Calculated properties

formula  symmetry  system  theory  result
(010) ordered Cd0.4Hg0.6S0.6Se0.4 surface  Imm2, #44  8.5 Å thick film  r2SCAN+D3(BJ)-ATM  electron affinity 4.61 eV
YScNb2O8  P2, #3  -  DFT-PBEsol  mean electron effective mass 2.06 electron masses